DFT results

| Formula | Method | Result |
|---|---|---|
| NbRe (B₂) system at a degree of Re richness of 0 | VASP (PBEsol) | mean surface energy 2.39 J/m2; work-function spread across facets 261 meV; mean value of the surface stress 1.02 N/m |
| ordered fcc (L1_2) Pd₃Ti at a degree of Ti richness of 0.35 | DFT-PBE | mean surface energy 1.35 J/m2; mean value of the surface stress 0.732 N/m |